vacancy-compensated Be-doped ZrO2 (monoclinic, P21/c) with 3.12% Be on cation sites and 1.56% vacancies on O sites, clamped to the polar phase's (111) plane at +2% biaxial strain, in its own lowest orientation, one quasi-random Zr31BeO63 cell / r2SCAN+rVV10 / mean Z* of Be 2.00 e / mean Z* of Zr 5.28 e / mean Z* of O -2.63 e